Calculated properties

With r²SCAN, we obtain for Zr3AuZn2 (P4/mmm) a B0 of 122 GPa.